Simulation summary

clean (100) surface of copper in comparison with amorphous SiO$_2$ bearing 4.1 OH per square nanometer, initial uptake of HfCl4 with no inhibitor, precursor pressure of 10 Pa by transition-state theory on r2SCAN+rVV10 (no better than guessing on published processes) (remark: this method missed its lab check on sticking probabilities; first steps on ideal surfaces, not a film's selectivity; one patch of a glass that a learned potential made; the limits are for a further step that takes 1 s or no time; the slab has a lower form; this approach missed its lab check on selectivity; uptake on Cu(100) may be too high) => lower limit of log10 of the uptake rate on Cu(100) over that on SiO2 (250 °C) -3.1, lower limit of log10 of the uptake rate on Cu(100) over that on SiO2 (350 °C) -5.1, upper limit of log10 of the uptake rate on Cu(100) over that on SiO2 (250 °C) 0.0, upper limit of log10 of the uptake rate on Cu(100) over that on SiO2 (350 °C) 0.0